SrAgSi [P63/mmc], neutral Ag-on-Si antisite, 24-atom cell, from the pure elements by rev-vdW-DF2 (remark: doubtful: it includes the strain energy of another functional's geometry) -> E_form 0.2 eV
Ti₂CuAl [P2₁/m, No. 11] by r²SCAN -> volume 15 A^3/atom
AuInSb [P3m1, No. 156], (11-20) slab, 8.1 Å film by r²SCAN -> E_surf 0.6 J/m^2
TaVSi₂P₂ [P4mm, No. 99] by GAM -> volume 13 A^3/atom
Zr₆Ti₃VAg₂ [I4mm, No. 107] by GGA-PBEsol -> volume 19 A^3/atom
MgHf₂Ni₂ [P4/mbm, No. 127], (100) slab, 10.8 Å film by vdW-DF-cx -> work function Φ 3.9 eV
PdAu₂In₆ [Immm, No. 71], (001) slab, 20.6 Å film by GGA-PBEsol -> work function Φ 4.4 eV
Hf₂TaMoSi₂ [Pmc2₁, No. 26], (010) slab, 16.5 Å film by r²SCAN -> E_surf 2.7 J/m^2
PtCo2CuAl4 [I4/mmm] by r²SCAN -> reflectance at 589 nm 45.30 %, index of refraction at 589 nm 3.040, 589 nm extinction coefficient 2.431, index of refraction at 193 nm 1.822, 193 nm extinction coefficient 2.133
Ta₃NbCo₈Al₄ [Pm-3m, No. 221] by MACE-MPA-0 (machine-learned potential) -> volume 13 A^3/atom
D011 nickel trialuminide, substitutional lead on the aluminum site (3-fold site), 1 in 24 by r²SCAN -> lattice constant a 6.624 angstrom, b lattice parameter 7.380 angstrom, cell length c 4.813 angstrom, average distance from the dopant site to its 3 nearest neighbors 2.573 angstrom, atomic volume change ΔΩ/Ω0 2.700 %
AgHg₂GaSe₂S₂ [Fmm2, No. 42] by HSE -> calculated band gap 0.9 eV